Computed values

Crystal; System; Theory; Remark; E_a for domain-wall motion past the defect (overall, easy direction) [eV]; Overall energy barrier for the domain wall to pass the defect, harder direction [eV]
Al_Hf–V_O complex at the head-to-tail 90° (011) domain wall in orthorhombic Pca21 Hf₀.₅Zr₀.₅O₂; a twin that exchanges b and c, by the operation (a,c,b), cations ordered in planes that alternate along a, charge +1, defect at (0, 0, 0) and (0.25, -0.25, -0.25) of the non-polar parent's cell, 3-fold O site, one defect per 75 Å² of wall, wall moving with oxygen staying in its cation tetrahedron; PBEsol on r2SCAN+rVV10 geometries; "not checked against measurements; the periodic cell distorts the wall's potential step; the wall slides freely from some places; only estimated from the clean wall's barrier; uncorrected for its images' field, which can attract the wall"; 0.768; 0.768
Al_Hf–V_O pair at the 180° domain wall lying in the (100) plane of the polar o-phase (Pca2₁) of HfO₂; with the tetragonal pattern reversed and the polar layers in register, charge +1, defect at (0, 0, 0) and (0.25, -0.25, 0.25) of the non-polar parent's cell, 3-fold O site, one defect per 51 Å² of wall, wall moving with oxygen crossing the cation plane; r2SCAN on r2SCAN+rVV10 geometries; "not checked against measurements; the defect changes its form as the wall passes; a layer can be half reversed, so the wall's places are only nominal; the wall slides freely from some places; uncorrected for its images' field, which can attract the wall"; 1.197; 1.405